Crystal & Symmetry & Functional & States at Fermi level [per eV per atom] \\
\hline
CrB-type HfAl & Cmcm, No. 63 & DFT (r2SCAN) & 0.507 \\
Pt7AuSb16 & P-1 & r²SCAN+rVV10 & 0.19 \\
Ba15BiCu8W8O48 & P1 & r²SCAN+U & 0.082 \\
IrPd$_2$Al$_2$Pb & I4/mmm, No. 139 & DFT (r2SCAN) & 0.25 \\
RbBa4Nb13O22 & I4mm & DFT (r2SCAN) & 0.207 \\
Ti$_4$GaGe$_3$Sb$_3$Te & P-4m2, No. 115 & DFT (r2SCAN) & 0.477 \\